Calculated properties

a-In–Ga–Zn–O with cation ratio In:Ga:Zn = 2:1:1, metal atom (of those within 4 Å) whose 1s level changes most at interstitial H (charge +1)
functional: r2SCAN meta-GGA
remark: such values missed their lab check, which had only other elements; a learned potential made the glass; some sites include a lasting rearrangement of the glass
size of the quadrupole coupling C_Q of ¹¹⁵In (mean over 19 sites where that is In): 245 MHz
size of the quadrupole coupling C_Q of ¹¹⁵In (lowest of 19 sites where that is In): 118 MHz
size of the quadrupole coupling C_Q of ¹¹⁵In (highest of 19 sites where that is In): 366 MHz
scatter (1σ) of the size of the quadrupole coupling C_Q of ¹¹⁵In (over 19 sites where that is In): 76 MHz
size of the quadrupole coupling C_Q of ¹¹⁵In (mean over the 11 sites where it's bonded to 5 O): 248 MHz